Task: estimate the HSE06 hybrid DFT result for orthorhombic W3HfSe4Te4 (space group Pmm2).
Answer: near-Fermi-level density of states (DOS, window half-width ≈ 0.4 eV) 0.216 states/eV per atom

Task: estimate the DFT-LDA result for Cr2Ru5Ir (space group I4/mmm) (remark: not the ground state; doubtful).
Answer: near-Fermi-level density of states (DOS, window half-width ≈ 0.4 eV) 1.147 states/eV per atom

Q: What does DFT (PBEsol) give for tetragonal Hf3ZrV4Ge4 (space group I4mm)?
A: The near-Fermi-level density of states (DOS, window half-width ≈ 0.4 eV) is 0.464 states/eV per atom, the G_H is 82.07 GPa, the Hill Young's modulus E_H is 211.5 GPa, the highest zone-center phonon frequency of the computed cell is 319.9 cm^-1, the alloy formation enthalpy from the P4/nmm parent compounds HfVGe and ZrVGe is 0.350 meV/atom and the ν_H is 0.288.

Task: estimate the DFT-LDA result for orthorhombic Ta3P5 (space group Cmcm) (-1.5% equibiaxial strain in (010)).
Answer: near-Fermi-level density of states (DOS, window half-width ≈ 0.4 eV) 0.551 states/eV per atom

Task: estimate the HSE06 hybrid DFT result for monoclinic Y2Sc2Se3S (space group Pm).
Answer: near-Fermi-level density of states (DOS, window half-width ≈ 0.4 eV) 0.233 states/eV per atom, highest zone-center phonon frequency of the computed cell 330.2 cm^-1 and alloy formation enthalpy from the R3m parent compounds YScSe2 and YScS2 -16.58 meV/atom

Q: What does optB86b-vdW give for orthorhombic TaW2MoSi8 (space group Cmmm)?
A: The near-Fermi-level density of states (DOS, window half-width ≈ 0.4 eV) is 0.213 states/eV per atom.

Q: What does r2SCAN meta-GGA give for monoclinic Hf3Zr5Al4 (space group Cm)?
A: The near-Fermi-level density of states (DOS, window half-width ≈ 0.4 eV) is 0.633 states/eV per atom, the highest zone-center phonon frequency of the computed cell is 348.5 cm^-1 and the alloy formation enthalpy from the P-62m parent compounds Zr2Al and Hf2Al is 4.266 meV/atom.

Task: estimate the DFT (PBEsol) result for rhombohedral Hg7Se5Te2 (space group R-3m) (remark: doubtful).
Answer: near-Fermi-level density of states (DOS, window half-width ≈ 0.4 eV) 0.414 states/eV per atom

Q: What does MS-PBEl give for AlB2-type YB2 (space group P6/mmm)?
A: The near-Fermi-level density of states (DOS, window half-width ≈ 0.4 eV) is 0.312 states/eV per atom.

Task: estimate the r2SCAN meta-GGA result for monoclinic Al4PAs3 (space group C2/m).
Answer: near-Fermi-level density of states (DOS, window half-width ≈ 0.4 eV) 0.303 states/eV per atom and highest zone-center phonon frequency of the computed cell 313.6 cm^-1

Task: estimate the r2SCAN meta-GGA result for orthorhombic AgScAu2Si2 (space group Amm2).
Answer: near-Fermi-level density of states (DOS, window half-width ≈ 0.4 eV) 0.272 states/eV per atom and highest zone-center phonon frequency of the computed cell 341.1 cm^-1

Q: What does HSE06 hybrid DFT give for orthorhombic Zr4SiGe (space group Imma)?
A: The near-Fermi-level density of states (DOS, window half-width ≈ 0.4 eV) is 0.580 states/eV per atom.